Crystal; Symmetry; Case; Functional; Energy of a vacancy of Ge with the RPA's correction [eV]
Ge1 Si1 Te3; P-31m; neutral Ge vacancy defect; r2SCAN+rVV10 with the RPA's correction; 1.42